Computed values

* SiBCN (amorphous, 8 at% H, model formula Si₂₈B₂₄N₅₄C₈H₁₀), reaction B-C + H2 → B-H + H-C of one molecule with one B-C bond, at one 1.72 Å bond picked for a low transition state, with the attacked B bonded to 1 N and 2 C, and the leaving C to 4 B at angles of 87°, 109° and 119° to the bond, with the molecule beside it, before it reacts: r²SCAN+rVV10 (remark: the glass is a bond-switching model) atoms-in-molecules (AIM) charge on the B undergoing attack 1.93 e, Bader charge on the leaving C atom -2.48 e, net atomic charge of the molecule's attacking H from Bader analysis 0.02 e, partial charge (Bader) on the transferred H -0.03 e
* borophosphosilicate glass with three B and two P to 14 Si (modelled as Si28B6P4O75), reaction B-O + HCl → B-Cl + H-O of one molecule with one B-O bond, at one 1.38 Å bond picked as typical, with the attacked B bonded to 3 O, and the leaving O to 1 B and 1 P at an angle of 142° to the bond, with the molecule beside it, before it reacts: r²SCAN+rVV10 (remark: the glass is a bond-switching model) atoms-in-molecules (AIM) charge on the B undergoing attack 2.43 e, Bader charge on the leaving O atom -1.59 e, Bader charge q of the Cl from the incoming molecule -0.35 e, partial charge (Bader) on the transferred H 0.34 e